{"compound": "[Fe(H₃SiO₄)(OH)(H₂O)₄] in water", "system": "octahedral, quintet, ligand bound by 1 O, protonated at O ×3; ligand, in any protonation state: silicate", "method": "ωB97M-V/SMD//B3LYP-D4 with no outer waters", "Wiberg bond order from Fe to the ligand's O": 0.19, "Wiberg bond order from Fe to hydroxide": 0.31, "lowest Wiberg bond order from Fe to water": 0.11, "highest Wiberg bond order from Fe to water": 0.14}